First-principles data

[r2SCAN+rVV10 with HSE06 band edges] Pd(IO3)2 (Pbca, orthorhombic), missing Pd atom, equilibrated with the crystal's decomposition phases: defect formation energy with EF halfway between the VBM and CBM = 1.29 eV
[r2SCAN+rVV10 with HSE06 band edges] cadmium zinc selenide CdZn3Se4 (P-4m2, tetragonal), missing Cd atom, in the growth environment that most promotes this defect: defect formation energy with EF halfway between the VBM and CBM = 1.03 eV
[r2SCAN with HSE06 band edges] Ti3GeO8 (C222), Ti vacancy, site 4k at 0.25 0.25 0.75, in the growth that favours it most: defect formation energy with EF halfway between the VBM and CBM = 5.15 eV
[r2SCAN+rVV10 with HSE06 band edges] cadmium zinc telluride Cd7ZnTe8 (F-43m, cubic), native Te interstitial, in the growth environment that most promotes this defect: defect formation energy with EF halfway between the VBM and CBM = 1.51 eV